DFT results

Compound, Symmetry, Case, Functional, Result
GaZnLa, "Imm2, #44", -, DFT-PBEsol, bulk modulus 62 GPa
FrAtBrCl, "R3m, #160", -, hybrid DFT (HSE06), theoretical band gap 2.88 eV
Zn3Cd2S2Se3, "R3m, #160", "+2% equibiaxial strain in (11-20), other strain components zero", hybrid DFT (HSE06), mean distance to the nearest neighbour 2.487 Å; shortest distance from Cd to its first shell of neighbours 2.552 Å; longest distance from Cd to its first shell of neighbours 2.687 Å
ZnMgSrN2, "I4mm, #107", -, DFT (r2SCAN), theoretical band gap 0.40 eV